When a neutral Y-on-Ba antisite (site 1 of 2) in Ba3Y2MoO9 in P-3m1 (30-atom cell) is calculated with PBEsol, the net spin moment of the cell is 1 μB and the largest spin moment on one atom is 0.265 μB.
We ran WC on V_O× (next to 1 Ti) in BaTiO3 in Pm (simulation box of 30 atoms) (remark: doubtful: the moment doesn't fit the electron count, so bands are partly filled on this k-mesh) and found that its net spin moment of the cell is 1.222 μB and its largest spin moment on one atom is 0.207 μB.
When Nb substituting for Se in beta-GaSe in P63/mmc (1 in 16) is calculated with r2SCAN+D3(BJ), the net spin moment of the cell is 1 μB and the largest spin moment on one atom is 0.813 μB.
We ran LDA on Mo_V in Ti7V3Si6 in P-62m (substituted fraction x = 1/6) (remark: doubtful) and found that its net spin moment of the cell is 2.565 μB.
We ran PBEsol on In_Zn (next to 3 Se and 1 Te) in Cd3Zn2Se3Te2 in P1 (substituted fraction x = 1/6) (remark: doubtful) and found that its net spin moment of the cell is 0.158 μB and its largest spin moment on one atom is 0.031 μB.
We ran rVV10 on Br_S (site 4 of 4) in Ta2WVS8 in P-6m2 (substituted fraction x = 1/24) (remark: doubtful) and found that its net spin moment of the cell is 3.81 μB.
When a neutral P vacancy (site 1 of 5) in In2Al6P5As3 in P3m1 (48-atom cell) is calculated with r2SCAN+rVV10 (remark: doubtful), the net spin moment of the cell is 1 μB.
We ran optB88-vdW on V_P× (site 1 of 3) in InAlB2P4 in Pmm2 (simulation box of 32 atoms) and found that its net spin moment of the cell is 1 μB and its largest spin moment on one atom is 0.200 μB.
We ran r2SCAN+rVV10 on Pb substituting for Ga in BaGaTaO5 in C2/c (1 in 4) and found that its net spin moment of the cell is 1 μB and its largest spin moment on one atom is 0.170 μB.
We ran PBEsol on Mn_Co (site 2 of 9) in Ru4IrCo9 in P3m1 (Mn doping level: 11.1%) (remark: doubtful) and found that its net spin moment of the cell is 9.357 μB.
We ran r2SCAN+rVV10 on Re_Sb (5-fold site) in stibnite Sb2S3 (substituted fraction x = 1/16) and found that its net spin moment of the cell is 2 μB.
When Re substituting for Sb in rhombohedral Sb2Te3 in R-3m (1 in 14) is calculated with r2SCAN+rVV10, the net spin moment of the cell is 1.926 μB and the largest spin moment on one atom is 1.220 μB.
We ran PBEsol+U on N substituting for O (site 4 of 4) in UCu2P2O10 in C2/m (1 in 20) and found that its net spin moment of the cell is 1 μB and its largest spin moment on one atom is 0.712 μB.
When Na substituting for Al in AlSb in F-43m (1 in 16) is calculated with PBEsol (remark: doubtful: the moment doesn't fit the electron count, so bands are partly filled on this k-mesh), the net spin moment of the cell is 0.888 μB and the largest spin moment on one atom is 0.059 μB.
When Co substituting for Mg in ilmenite-type MgGeO3 in R-3 (1 in 8) is calculated with PBEsol, the net spin moment of the cell is 3 μB and the largest spin moment on one atom is 2.498 μB.
When V_Cr× (site 3 of 3) in CsCr5S8 in C2/m (simulation box of 28 atoms) is calculated with r2SCANh (remark: not the ground state; doubtful: a reported test of magnetic order or of stability may not show what is said of it), the net spin moment of the cell is 24 μB and the largest spin moment on one atom is 2.918 μB.
We ran mBEEF on Y_Mo in 2H-MoSe2 (substituted fraction x = 1/8) (remark: doubtful: the moment doesn't fit the electron count, so bands are partly filled on this k-mesh) and found that its net spin moment of the cell is 2.889 μB and its largest spin moment on one atom is 0.713 μB.
We ran r2SCAN+rVV10 on Hf_i× in In2HfSe3 in P2_1/m (simulation box of 48 atoms) (remark: doubtful: the moment doesn't fit the electron count, so bands are partly filled on this k-mesh) and found that its net spin moment of the cell is 0.768 μB and its largest spin moment on one atom is 0.201 μB.
We ran mBEEF on Be substituting for Si in Fe3Si in Fm-3m (1 in 8) (remark: doubtful) and found that its net spin moment of the cell is 50.57 μB.
We ran AM05 on Ag_Cd in a sheet of CdI2 (substituted fraction x = 1/16) and found that its net spin moment of the cell is 1 μB and its largest spin moment on one atom is 0.167 μB.
We ran vdW-DF2 on O_N (site 1 of 3) in BaSr2MoN4 in Pmn2_1 (substituted fraction x = 1/16) and found that its net spin moment of the cell is 0.954 μB and its largest spin moment on one atom is 0.363 μB.
When Ag_Nb in lithium niobite (LiNbO2) (substituted fraction x = 1/8) is calculated with r2SCAN, the net spin moment of the cell is 2 μB and the largest spin moment on one atom is 0.279 μB.
We ran r2SCAN on Bi substituting for Mg (site 1 of 3) in wadsleyite (Mg2SiO4) in Imma (1 in 8) and found that its net spin moment of the cell is 1 μB and its largest spin moment on one atom is 0.183 μB.
When V_O× (site 2 of 2) in ScCrO3 in Pnma (simulation box of 40 atoms) is calculated with r2SCAN+rVV10 (remark: not the ground state), the net spin moment of the cell is 24 μB and the largest spin moment on one atom is 2.579 μB.
When Lu substituting for Zr in monoclinic ZrO2 in P21/c (25% Lu) is calculated with r2SCAN, the net spin moment of the cell is 1 μB and the largest spin moment on one atom is 0.310 μB.
When Te_I (site 2 of 2) in I in Cmcm (substituted fraction x = 1/32) is calculated with MN15, the net spin moment of the cell is 1 μB and the largest spin moment on one atom is 0.603 μB.
We ran BLYP on v_V× in ScVO4 in P2/c (simulation box of 48 atoms) and found that its net spin moment of the cell is 5 μB and its largest spin moment on one atom is 1.284 μB.
We ran AM05 on Cl substituting for S in Cu2ZnSiS2Se2 in C2 (25% Cl) and found that its net spin moment of the cell is 0.917 μB and its largest spin moment on one atom is 0.200 μB.
We ran r2SCAN on Fe substituting for Bi in MgBi2O6 in P42/mnm (1 in 8) and found that its net spin moment of the cell is 3 μB and its largest spin moment on one atom is 2.453 μB.
When Co_Ge in stannite Cu2ZnGeTe4 (substituted fraction x = 1/4) is calculated with r2SCAN (remark: doubtful: the moment doesn't fit the electron count, so bands are partly filled on this k-mesh), the net spin moment of the cell is 2.244 μB and the largest spin moment on one atom is 2.114 μB.
We ran LDA on Sb_Se in Al4C2SSe in I-4 (substituted fraction x = 1/8) and found that its net spin moment of the cell is 1 μB and its largest spin moment on one atom is 0.480 μB.
We ran optB86b-vdW on Te substituting for I in H4NI in P4/nmm (1 in 8) and found that its net spin moment of the cell is 1.001 μB and its largest spin moment on one atom is 0.405 μB.